AuO8RbS2 (P-1, no. 2) / r²SCAN shifted to the HSE06 gap / E_onset (direct absorption, α = 1/μm) 3.79 eV / calculated absorption edge offset above E_g 0.35 eV / E_onset (direct absorption, α = 10/μm) 3.95 eV / optical absorption coefficient for vertical transitions at a wavelength of 589 nm 0.00 per μm / maximum theoretical PV efficiency for a 0.5-micrometer-thick absorber (direct absorption only) 0.4 %
TlEuMo2O8 (P4/nnc) / r²SCAN shifted to the HSE06 gap / E_onset (direct absorption, α = 1/μm) 2.94 eV / calculated absorption edge offset above E_g 0.19 eV / E_onset (direct absorption, α = 10/μm) 3.26 eV / optical absorption coefficient for vertical transitions at a wavelength of 589 nm 0.00 per μm / maximum theoretical PV efficiency for a 0.5-micrometer-thick absorber (direct absorption only) 4.8 %
Ge2O8PaTb (I-4m2, no. 119) / r²SCAN shifted to the HSE06 gap (remark: 4f levels left out) / E_onset (direct absorption, α = 1/μm) 4.99 eV / calculated absorption edge offset above E_g 0.03 eV / E_onset (direct absorption, α = 10/μm) 5.06 eV / optical absorption coefficient for vertical transitions at a wavelength of 589 nm 0.00 per μm / maximum theoretical PV efficiency for a 0.5-micrometer-thick absorber (direct absorption only) 0.0 %
CsO8S2Sb (P2_12_12_1, no. 19) / r²SCAN shifted to the HSE06 gap / E_onset (direct absorption, α = 1/μm) 5.68 eV / calculated absorption edge offset above E_g 0.02 eV / E_onset (direct absorption, α = 10/μm) 6.04 eV / optical absorption coefficient for vertical transitions at a wavelength of 589 nm 0.00 per μm / maximum theoretical PV efficiency for a 0.5-micrometer-thick absorber (direct absorption only) 0.0 %
C2H4O2N2 (P2_1/c, no. 14) / r²SCAN+rVV10 shifted to the HSE06 gap / E_onset (direct absorption, α = 1/μm) 4.88 eV / calculated absorption edge offset above E_g 0.06 eV / E_onset (direct absorption, α = 10/μm) 5.47 eV / optical absorption coefficient for vertical transitions at a wavelength of 589 nm 0.00 per μm / maximum theoretical PV efficiency for a 0.5-micrometer-thick absorber (direct absorption only) 0.0 %
Cu(BF4)F (C2/c) / r²SCAN shifted to the HSE06 gap / E_onset (direct absorption, α = 1/μm) 5.90 eV / calculated absorption edge offset above E_g 0.76 eV / E_onset (direct absorption, α = 10/μm) 6.30 eV / optical absorption coefficient for vertical transitions at a wavelength of 589 nm 0.00 per μm / maximum theoretical PV efficiency for a 0.5-micrometer-thick absorber (direct absorption only) 0.0 %
C10H6Cl6CuN2 (C2/c, no. 15) / r²SCAN+rVV10 shifted to the HSE06 gap / E_onset (direct absorption, α = 1/μm) 3.23 eV / calculated absorption edge offset above E_g 0.03 eV / E_onset (direct absorption, α = 10/μm) 4.48 eV / optical absorption coefficient for vertical transitions at a wavelength of 589 nm 0.00 per μm / maximum theoretical PV efficiency for a 0.5-micrometer-thick absorber (direct absorption only) 1.6 %
K3Ac2BiSe6 (C2/m) / r²SCAN+rVV10 shifted to the HSE06 gap / E_onset (direct absorption, α = 1/μm) 3.63 eV / calculated absorption edge offset above E_g 0.09 eV / E_onset (direct absorption, α = 10/μm) 3.69 eV / optical absorption coefficient for vertical transitions at a wavelength of 589 nm 0.00 per μm / maximum theoretical PV efficiency for a 0.5-micrometer-thick absorber (direct absorption only) 0.8 %
C7H12ClNO3S (P-1, no. 2) / r²SCAN+rVV10 shifted to the HSE06 gap / E_onset (direct absorption, α = 1/μm) 4.28 eV / calculated absorption edge offset above E_g 0.07 eV / E_onset (direct absorption, α = 10/μm) 4.28 eV / optical absorption coefficient for vertical transitions at a wavelength of 589 nm 0.00 per μm / maximum theoretical PV efficiency for a 0.5-micrometer-thick absorber (direct absorption only) 0.0 %
Cl6K2NaSm (P2_1/c, no. 14) / r²SCAN+rVV10 shifted to the HSE06 gap (remark: 4f levels left out) / E_onset (direct absorption, α = 1/μm) 6.73 eV / calculated absorption edge offset above E_g 0.05 eV / E_onset (direct absorption, α = 10/μm) 6.81 eV / optical absorption coefficient for vertical transitions at a wavelength of 589 nm 0.00 per μm / maximum theoretical PV efficiency for a 0.5-micrometer-thick absorber (direct absorption only) 0.0 %
Pt2SnO6 (C2/m) / r²SCAN+rVV10 shifted to the HSE06 gap / E_onset (direct absorption, α = 1/μm) 3.76 eV / calculated absorption edge offset above E_g 0.50 eV / E_onset (direct absorption, α = 10/μm) 4.06 eV / optical absorption coefficient for vertical transitions at a wavelength of 589 nm 0.00 per μm / maximum theoretical PV efficiency for a 0.5-micrometer-thick absorber (direct absorption only) 0.7 %
Cl2FOP (P2_1/c, no. 14) / r²SCAN+rVV10 shifted to the HSE06 gap / E_onset (direct absorption, α = 1/μm) 7.13 eV / calculated absorption edge offset above E_g 0.24 eV / E_onset (direct absorption, α = 10/μm) 7.30 eV / optical absorption coefficient for vertical transitions at a wavelength of 589 nm 0.00 per μm / maximum theoretical PV efficiency for a 0.5-micrometer-thick absorber (direct absorption only) 0.0 %
Br2Cl2PdRb2 (Pmm2, no. 25) / r²SCAN+rVV10 shifted to the HSE06 gap / E_onset (direct absorption, α = 1/μm) 3.78 eV / calculated absorption edge offset above E_g 0.92 eV / E_onset (direct absorption, α = 10/μm) 4.05 eV / optical absorption coefficient for vertical transitions at a wavelength of 589 nm 0.00 per μm / maximum theoretical PV efficiency for a 0.5-micrometer-thick absorber (direct absorption only) 1.0 %
C8H10N8O4Zn2 (C2/c, no. 15) / r²SCAN+rVV10 shifted to the HSE06 gap / E_onset (direct absorption, α = 1/μm) 5.38 eV / calculated absorption edge offset above E_g 0.00 eV / E_onset (direct absorption, α = 10/μm) 5.48 eV / optical absorption coefficient for vertical transitions at a wavelength of 589 nm 0.00 per μm / maximum theoretical PV efficiency for a 0.5-micrometer-thick absorber (direct absorption only) 0.0 %
CsK2O4Re (I-4, no. 82) / r²SCAN shifted to the HSE06 gap / E_onset (direct absorption, α = 1/μm) 3.43 eV / calculated absorption edge offset above E_g 0.07 eV / E_onset (direct absorption, α = 10/μm) 4.72 eV / optical absorption coefficient for vertical transitions at a wavelength of 589 nm 0.00 per μm / maximum theoretical PV efficiency for a 0.5-micrometer-thick absorber (direct absorption only) 1.5 %
F5Fr3Pd (P4/mbm, no. 127) / r²SCAN shifted to the HSE06 gap / E_onset (direct absorption, α = 1/μm) 4.73 eV / calculated absorption edge offset above E_g 0.05 eV / E_onset (direct absorption, α = 10/μm) 7.04 eV / optical absorption coefficient for vertical transitions at a wavelength of 589 nm 0.00 per μm / maximum theoretical PV efficiency for a 0.5-micrometer-thick absorber (direct absorption only) 0.0 %
Na4Li2SnO5 (I4mm) / r²SCAN shifted to the HSE06 gap / E_onset (direct absorption, α = 1/μm) 4.46 eV / calculated absorption edge offset above E_g 0.44 eV / E_onset (direct absorption, α = 10/μm) 4.78 eV / optical absorption coefficient for vertical transitions at a wavelength of 589 nm 0.00 per μm / maximum theoretical PV efficiency for a 0.5-micrometer-thick absorber (direct absorption only) 0.0 %
SrAt2·2H2O (C2/c, no. 15) / r²SCAN shifted to the HSE06 gap / E_onset (direct absorption, α = 1/μm) 3.20 eV / calculated absorption edge offset above E_g 0.22 eV / E_onset (direct absorption, α = 10/μm) 4.45 eV / optical absorption coefficient for vertical transitions at a wavelength of 589 nm 0.00 per μm / maximum theoretical PV efficiency for a 0.5-micrometer-thick absorber (direct absorption only) 2.5 %
CaCr3O14P4 (P2_1/c, no. 14) / r²SCAN+U shifted to the HSE06 gap / E_onset (direct absorption, α = 1/μm) 3.73 eV / calculated absorption edge offset above E_g 0.10 eV / E_onset (direct absorption, α = 10/μm) 6.72 eV / optical absorption coefficient for vertical transitions at a wavelength of 589 nm 0.00 per μm / maximum theoretical PV efficiency for a 0.5-micrometer-thick absorber (direct absorption only) 0.3 %
Cl11Hg5K (C2/m, no. 12) / r²SCAN+rVV10 shifted to the HSE06 gap / E_onset (direct absorption, α = 1/μm) 4.30 eV / calculated absorption edge offset above E_g 0.42 eV / E_onset (direct absorption, α = 10/μm) 4.97 eV / optical absorption coefficient for vertical transitions at a wavelength of 589 nm 0.00 per μm / maximum theoretical PV efficiency for a 0.5-micrometer-thick absorber (direct absorption only) 0.0 %
Al2F11Sr2Tl (I4/mmm, no. 139) / r²SCAN shifted to the HSE06 gap / E_onset (direct absorption, α = 1/μm) 7.22 eV / calculated absorption edge offset above E_g 0.06 eV / E_onset (direct absorption, α = 10/μm) 7.22 eV / optical absorption coefficient for vertical transitions at a wavelength of 589 nm 0.00 per μm / maximum theoretical PV efficiency for a 0.5-micrometer-thick absorber (direct absorption only) 0.0 %
C12H12BrNO5 (P21) / r²SCAN+rVV10 shifted to the HSE06 gap / E_onset (direct absorption, α = 1/μm) 3.22 eV / calculated absorption edge offset above E_g 0.01 eV / E_onset (direct absorption, α = 10/μm) 3.22 eV / optical absorption coefficient for vertical transitions at a wavelength of 589 nm 0.00 per μm / maximum theoretical PV efficiency for a 0.5-micrometer-thick absorber (direct absorption only) 2.3 %
C4H8N6O2 (P2_1/c, no. 14) / r²SCAN+rVV10 shifted to the HSE06 gap / E_onset (direct absorption, α = 1/μm) 5.64 eV / calculated absorption edge offset above E_g 0.01 eV / E_onset (direct absorption, α = 10/μm) 5.85 eV / optical absorption coefficient for vertical transitions at a wavelength of 589 nm 0.00 per μm / maximum theoretical PV efficiency for a 0.5-micrometer-thick absorber (direct absorption only) 0.0 %
Sr5TeSe4 (I4/m) / r²SCAN+rVV10 shifted to the HSE06 gap / E_onset (direct absorption, α = 1/μm) 3.43 eV / calculated absorption edge offset above E_g 0.54 eV / E_onset (direct absorption, α = 10/μm) 3.69 eV / optical absorption coefficient for vertical transitions at a wavelength of 589 nm 0.00 per μm / maximum theoretical PV efficiency for a 0.5-micrometer-thick absorber (direct absorption only) 1.7 %
F8K2Np (I4/mmm, no. 139) / r²SCAN shifted to the HSE06 gap / E_onset (direct absorption, α = 1/μm) 4.84 eV / calculated absorption edge offset above E_g 1.55 eV / E_onset (direct absorption, α = 10/μm) 4.96 eV / optical absorption coefficient for vertical transitions at a wavelength of 589 nm 0.00 per μm / maximum theoretical PV efficiency for a 0.5-micrometer-thick absorber (direct absorption only) 0.1 %
CsLaSiSe4 (P21) / r²SCAN+rVV10 shifted to the HSE06 gap / E_onset (direct absorption, α = 1/μm) 3.36 eV / calculated absorption edge offset above E_g 0.22 eV / E_onset (direct absorption, α = 10/μm) 3.61 eV / optical absorption coefficient for vertical transitions at a wavelength of 589 nm 0.00 per μm / maximum theoretical PV efficiency for a 0.5-micrometer-thick absorber (direct absorption only) 1.9 %
CdCl6InTm (P-31c, no. 163) / r²SCAN+rVV10 shifted to the HSE06 gap (remark: 4f levels left out) / E_onset (direct absorption, α = 1/μm) 3.98 eV / calculated absorption edge offset above E_g 0.16 eV / E_onset (direct absorption, α = 10/μm) 4.43 eV / optical absorption coefficient for vertical transitions at a wavelength of 589 nm 0.00 per μm / maximum theoretical PV efficiency for a 0.5-micrometer-thick absorber (direct absorption only) 0.1 %
CaNpO6Ti (P-31c, no. 163) / r²SCAN shifted to the HSE06 gap / E_onset (direct absorption, α = 1/μm) 4.69 eV / calculated absorption edge offset above E_g 1.09 eV / E_onset (direct absorption, α = 10/μm) 4.86 eV / optical absorption coefficient for vertical transitions at a wavelength of 589 nm 0.00 per μm / maximum theoretical PV efficiency for a 0.5-micrometer-thick absorber (direct absorption only) 0.1 %
BeF6LuRb (P2_1/m, no. 11) / r²SCAN shifted to the HSE06 gap / E_onset (direct absorption, α = 1/μm) 10.22 eV / calculated absorption edge offset above E_g 0.42 eV / E_onset (direct absorption, α = 10/μm) 10.90 eV / optical absorption coefficient for vertical transitions at a wavelength of 589 nm 0.00 per μm / maximum theoretical PV efficiency for a 0.5-micrometer-thick absorber (direct absorption only) 0.0 %
C7H7Br2N (P2_1/c, no. 14) / r²SCAN+rVV10 shifted to the HSE06 gap / E_onset (direct absorption, α = 1/μm) 4.45 eV / calculated absorption edge offset above E_g 0.05 eV / E_onset (direct absorption, α = 10/μm) 4.58 eV / optical absorption coefficient for vertical transitions at a wavelength of 589 nm 0.00 per μm / maximum theoretical PV efficiency for a 0.5-micrometer-thick absorber (direct absorption only) 0.0 %
AmCs2F6 (P-3m1, no. 164) / r²SCAN shifted to the HSE06 gap / E_onset (direct absorption, α = 1/μm) 5.79 eV / calculated absorption edge offset above E_g 2.35 eV / E_onset (direct absorption, α = 10/μm) 5.90 eV / optical absorption coefficient for vertical transitions at a wavelength of 589 nm 0.00 per μm / maximum theoretical PV efficiency for a 0.5-micrometer-thick absorber (direct absorption only) 0.2 %
Cd2Cs2PbS4 (C2/m, no. 12) / r²SCAN+rVV10 shifted to the HSE06 gap / E_onset (direct absorption, α = 1/μm) 3.04 eV / calculated absorption edge offset above E_g 0.45 eV / E_onset (direct absorption, α = 10/μm) 3.55 eV / optical absorption coefficient for vertical transitions at a wavelength of 589 nm 0.00 per μm / maximum theoretical PV efficiency for a 0.5-micrometer-thick absorber (direct absorption only) 3.7 %